First-principles data

Within r²SCAN+SOC, neutral Si on the Ta site (Si_{Ta}) in Ta2TiZrSi8 in Amm2 (vs. pure elements, 36 atoms/cell) (remark: doubtful: it includes the strain energy of another functional's geometry) is found to have a defect formation enthalpy ΔHf of 3.15 eV. Within PBEsol, the (11-20) surface plane of InZnRhSr in R3m (8.8 Å slab) is found to have an electronic DOS in a window of about ±0.2 eV centered on the Fermi energy of 0.689 states/eV per atom. Within AM05, SnAu3Sb2 in Fmmm is found to have an electronic DOS in a window of about ±0.4 eV centered on the Fermi energy of 0.420 states/eV per atom. Within HSE06, neutral Mn on the Pd site (Mn_{Pd}) (next to 2 Fe, 2 Mn, 6 Ni and 2 Pd) in Ni6Pd3FeMn2 in Amm2 (vs. pure elements, 24 atoms/cell) (remark: doubtful: it includes the strain energy of another functional's geometry) is found to have a defect formation enthalpy ΔHf of 0.49 eV. Within r2SCAN, a La dopant on a Ba site (La_{Ba}) (18-fold site) in Ga5Ba3 in P6_3/mmc (site fraction 1/12) is found to have a lattice constant a of 5.953 angstrom, a unit-cell parameter c of 14.28 angstrom, a mean dopant–neighbour distance over the 18 closest atoms of 3.900 angstrom and a relative variation of the volume per atom of -0.518 %. The (001) surface plane of In5As3Sb2 in C2/m (13.1 Å slab) was studied in PBEsol, where its ⟨dNN⟩ equals 2.786 angstrom, its slab thickness between the outermost nuclei equals 12.60 angstrom and its smallest interatomic separation equals 2.720 angstrom. Within PET-OMat-S (machine-learned potential), neutral Pt on the Pd site (Pt_{Pd}) in Ni4Pd2PtFe in Pmmm (vs. pure elements, 32 atoms/cell) is found to have a defect formation enthalpy ΔHf of -0.37 eV. Within r2SCAN, a neutral Bi-on-Te antisite in Y4GeBi2Te in P2/m (32-atom cell) is found to have an electronic DOS in a window of about ±0.4 eV centered on the Fermi energy of 0.197 states/eV per atom.